Computed values

[r²SCAN+rVV10] Cu3Mg2VO6 (C2/m): density = 4.92 g/cm³, energy above competing phases = 54 meV/atom, cohesive energy = 5.13 eV/atom
[r²SCAN+U] Ca4LaV3O13 (P-3): net magnetic moment = 0.00 μB/atom
[r²SCAN] BiRuS (P213), (201) surface: work function = 4.63 eV
[r²SCAN+U] Fe9O14 (P21/c): largest atomic moment = 3.89 μB, magnetisation = 0.00 T, lead of parallel spins over the best other order = -218 meV per magnetic atom
[r²SCAN+U] WO3 (R3): density = 5.68 g/cm³, energy above competing phases = 29 meV/atom; vs lab value: WO3 (P21/c): density 7.27 g/cm³
[r²SCAN] Re23OsAl24Si24H (P1), no spin: volume = 13.3 Å³/atom
[HSE] MgCrO4 (R-3c): calculated least direct gap = 3.92 eV
[r²SCAN+D4] Bi(OH)2F (P21/m): calculated band gap = 2.53 eV